Simulation summary

According to G0W0@r2SCAN (with r2SCAN's spin-orbit coupling added), defect chalcopyrite ZnGa2S4 [I-4] has a theoretical direct bandgap E$_{g}$,dir (G0W0 with SOC) of 3.95 eV and a theoretical minimum direct gap minus fundamental gap from G0W0 with spin-orbit coupling of 0.00 eV.
At the G0W0@r2SCAN level, calcite-type scandium orthoborate [R$\bar{3}$c] shows a theoretical direct bandgap E$_{g}$,dir (G0W0 with SOC) of 7.60 eV and a theoretical minimum direct gap minus fundamental gap from G0W0 with spin-orbit coupling of 0.00 eV.
At the G0W0@r2SCAN (with r2SCAN's spin-orbit coupling added) level, Ga$_{2}$Ca$_{3}$O$_{6}$ [I4/mmm] shows a theoretical direct bandgap E$_{g}$,dir (G0W0 with SOC) of 4.82 eV and a theoretical minimum direct gap minus fundamental gap from G0W0 with spin-orbit coupling of 0.87 eV.
According to G0W0@r2SCAN (with r2SCAN's spin-orbit coupling added), BeZn$_{3}$O$_{4}$ [I$\bar{4}$2m] has a theoretical direct bandgap E$_{g}$,dir (G0W0 with SOC) of 3.99 eV and a theoretical minimum direct gap minus fundamental gap from G0W0 with spin-orbit coupling of 0.00 eV.
According to G0W0@r2SCAN (with r2SCAN's spin-orbit coupling added), Dion–Jacobson Nb$_{3}$Sr$_{2}$RbO$_{10}$ has a theoretical direct bandgap E$_{g}$,dir (G0W0 with SOC) of 3.80 eV and a theoretical minimum direct gap minus fundamental gap from G0W0 with spin-orbit coupling of 0.49 eV.
At the G0W0@r2SCAN (with r2SCAN's spin-orbit coupling added) level, ScCd$_{2}$AgSe$_{2}$S$_{2}$ [Cm] shows a theoretical direct bandgap E$_{g}$,dir (G0W0 with SOC) of 2.31 eV and a theoretical minimum direct gap minus fundamental gap from G0W0 with spin-orbit coupling of 0.00 eV.
At the G0W0@r2SCAN (with r2SCAN's spin-orbit coupling added) level, Nb$_{2}$Ba$_{4}$O$_{9}$ [P6$_{3}$/m] shows a theoretical direct bandgap E$_{g}$,dir (G0W0 with SOC) of 5.65 eV and a theoretical minimum direct gap minus fundamental gap from G0W0 with spin-orbit coupling of 0.00 eV.
At the G0W0@r2SCAN (with r2SCAN's spin-orbit coupling added) level, RbLaSiS4 [Pnma] shows a theoretical direct bandgap E$_{g}$,dir (G0W0 with SOC) of 4.55 eV and a theoretical minimum direct gap minus fundamental gap from G0W0 with spin-orbit coupling of 0.03 eV.